Simulation summary

We ran DFT-PBEsol on a (100) film of Pd₄AgSn (around 8 Å in thickness, indices relative to the ordered structure's axes, outermost Pd exchanged for Cu) and found that its average nearest-neighbor distance ⟨d_NN⟩ is 2.597 Å, its distance between the outermost atomic planes is 6.563 Å and its nearest-neighbour distance from a substitution site to the rest of the slab is 2.561 Å. When the Rh₅Pt(110) surface (P4/mmm) (d_slab = 3.8 Å) is calculated with DFT-r2SCAN, the average nearest-neighbor distance ⟨d_NN⟩ is 2.580 Å, the film thickness t from the outermost nuclear positions is 1.888 Å and the separation of the closest pair of atoms is 2.555 Å. When the (100) surface of YPd2Sn2 (P4/nmm) (6.6 Å film) is calculated with DFT-r2SCAN, the average nearest-neighbor distance ⟨d_NN⟩ is 2.708 Å, the film thickness t from the outermost nuclear positions is 5.243 Å and the separation of the closest pair of atoms is 2.555 Å. We ran DFT-PBEsol on the CoNi₄Cu₃(112̄0) surface (P3m1) (d_slab = 6.2 Å) and found that its average nearest-neighbor distance ⟨d_NN⟩ is 2.377 Å, its film thickness t from the outermost nuclear positions is 4.907 Å and its separation of the closest pair of atoms is 2.287 Å. When the (110) surface of ZrRuCoGa (F-43m) (8.6 Å film) is calculated with DFT-r2SCAN, the average nearest-neighbor distance ⟨d_NN⟩ is 2.570 Å, the film thickness t from the outermost nuclear positions is 6.681 Å and the separation of the closest pair of atoms is 2.484 Å. When the Ta₆Cr₅Mn(001) surface (Immm) (d_slab = 13.0 Å) is calculated with DFT-r2SCAN, the average nearest-neighbor distance ⟨d_NN⟩ is 2.618 Å, the film thickness t from the outermost nuclear positions is 10.77 Å and the separation of the closest pair of atoms is 2.591 Å. When the Nb₃IrPt₂(110) surface (P4/mmm) (d_slab = 6.0 Å) is calculated with DFT-r2SCAN, the average nearest-neighbor distance ⟨d_NN⟩ is 2.740 Å, the film thickness t from the outermost nuclear positions is 4.033 Å and the separation of the closest pair of atoms is 2.700 Å. When a (010) film of W₂MoVO₈ (around 10 Å in thickness, indices relative to the ordered structure's axes, outermost O exchanged for S) is calculated with DFT-PBEsol (remark: doubtful), the average nearest-neighbor distance ⟨d_NN⟩ is 1.973 Å, the distance between the outermost atomic planes is 10.86 Å and the nearest-neighbour distance from a substitution site to the rest of the slab is 2.287 Å. When the Rb₂TaF₂Br₄(110) surface (C2/m) (d_slab = 5.9 Å) is calculated with DFT-r2SCAN, the average nearest-neighbor distance ⟨d_NN⟩ is 2.457 Å, the film thickness t from the outermost nuclear positions is 3.626 Å and the separation of the closest pair of atoms is 1.920 Å. When a sheet of RhPoBr (C2/m) (2-layer) is calculated with HSE06+D3, the average nearest-neighbor distance ⟨d_NN⟩ is 2.631 Å, the distance between the outermost atomic planes is 8.975 Å and the average interlayer spacing is 6.063 Å. We ran DFT-PBEsol on the (100) surface of ScFeSi (P4/nmm) (5.8 Å film) and found that its average nearest-neighbor distance ⟨d_NN⟩ is 2.366 Å, its film thickness t from the outermost nuclear positions is 4.003 Å and its separation of the closest pair of atoms is 2.250 Å. We ran DFT-r2SCAN on the (100) surface of Ti2IrSi2 (P4/mbm) (9.1 Å film) and found that its average nearest-neighbor distance ⟨d_NN⟩ is 2.473 Å, its film thickness t from the outermost nuclear positions is 8.118 Å and its separation of the closest pair of atoms is 2.333 Å. We ran DFT-r2SCAN on the (100) surface of YRh2Ga2 (P4/nmm) (6.3 Å film) and found that its average nearest-neighbor distance ⟨d_NN⟩ is 2.532 Å, its film thickness t from the outermost nuclear positions is 4.629 Å and its separation of the closest pair of atoms is 2.392 Å. When the Fe₃SnGe(101̄1) surface (R3̄m) (d_slab = 17.0 Å) is calculated with DFT-PBEsol, the average nearest-neighbor distance ⟨d_NN⟩ is 2.473 Å, the film thickness t from the outermost nuclear positions is 15.94 Å and the separation of the closest pair of atoms is 2.361 Å. We ran DFT-r2SCAN on the Zr₃Au₂Zn₄(001) surface (C2/m) (d_slab = 14.0 Å) and found that its average nearest-neighbor distance ⟨d_NN⟩ is 2.687 Å, its film thickness t from the outermost nuclear positions is 12.35 Å and its separation of the closest pair of atoms is 2.539 Å. We ran DFT-HSE06 on the (11-20) surface of HgSnSe (P3m1) (4.1 Å film) and found that its average nearest-neighbor distance ⟨d_NN⟩ is 2.698 Å, its film thickness t from the outermost nuclear positions is 2.192 Å and its separation of the closest pair of atoms is 2.670 Å.